HSE06 predicts that Nb(W) (site 1 of 3) in Ta3W3Mo (Cm, no. 8) (1 out of 12) has a substitution energy of 0.01 eV.
HSE06 predicts that a Pd7Ag6(10-11) slab (R-3m, no. 166) (13.3 Å slab) has a density of states within about 0.2 eV of the Fermi level of 0.417 states/eV per atom.
PBEsol predicts that PdNi2InSb (P3m1) has an energy of formation of -0.27 eV/atom.
r2SCAN gives Ge(Si) in YRe4Si2 (P42/mnm, no. 136) (1 out of 8) a lattice constant a of 7.363 Å, a lattice constant c of 4.139 Å, a mean distance from the doped site to its 6 nearest neighbours of 2.547 Å and a change in volume per atom of 0.448 %.